Calculated properties

According to GGA-PBEsol, the point defect Ni_Hf× in Hf₃Rh₃Ni₂B (space group #189) (27 atoms per supercell) has an average DOS within approximately ±0.4 eV of the Fermi level of 0.510 states/eV per atom.

At the HISS level, Mg5Pd6Sn (space group P2/m) shows an average DOS within approximately ±0.4 eV of the Fermi level of 0.298 states/eV per atom.

At the HSEsol level, Zr substituting for Pt in orthorhombic PtSi (space group Pnma) (25% Zr) shows an average DOS within approximately ±0.4 eV of the Fermi level of 0.356 states/eV per atom.

At the optPBE-vdW level, the point defect Cᵢ× in Ti₃GeN (space group #63) (30 atoms per supercell) shows an average DOS within approximately ±0.4 eV of the Fermi level of 0.551 states/eV per atom.

At the GGA-PBEsol level, IrNi₂RuCu₂ (space group #12) shows an average DOS within approximately ±0.4 eV of the Fermi level of 1.080 states/eV per atom and an energy of mixing ΔE_mix (reference states: IrNi₃Cu₂ and IrRu₃Cu₂, both in space group P3̄m1) of 21.27 meV/atom.

According to HSE06+D3(BJ), TiMo₃S₂Se₆ (space group #8) has an average DOS within approximately ±0.4 eV of the Fermi level of 0.171 states/eV per atom.

At the TM level, the point defect V_Mg× (next to 6 Ga, 2 In and 4 Mg) in Mg₆InGa₅ (space group #12) (24 atoms per supercell) shows an average DOS within approximately ±0.4 eV of the Fermi level of 0.386 states/eV per atom.

At the HSE06 hybrid DFT level, the point defect Y_Ti in TiCoSi (space group #157) (1 in every 9 substituted) shows an average DOS within approximately ±0.4 eV of the Fermi level of 0.339 states/eV per atom.